Computed values

Calculations on Li in place of Zn at the 180° domain wall on (11-20) in wurtzite ZnO (the armchair inversion boundary, charge -1, one defect per 116 Å² of wall) with r²SCAN on r²SCAN+rVV10 geometries (remark: not checked against measurements; uncorrected for its images' field, which can attract the wall) yield a binding energy to the wall (positive if they attract) of 0.022 eV and a size of its energy difference between the two domains of 0.000 eV.

Calculations on La in place of Hf at the 180° domain wall on (100) in polar orthorhombic (Pca21) HfO2 (with the tetragonal pattern kept and the polar layers in register, charge -1, defect at (0.5, 0, 0.5) of the non-polar parent's cell, one defect per 51 Å² of wall) with LDA on r²SCAN+rVV10 geometries (remark: not checked against measurements; the fixed cell favours places midway through a step; uncorrected for its images' field, which can attract the wall) yield a binding energy to the wall (positive if they attract) of 0.068 eV.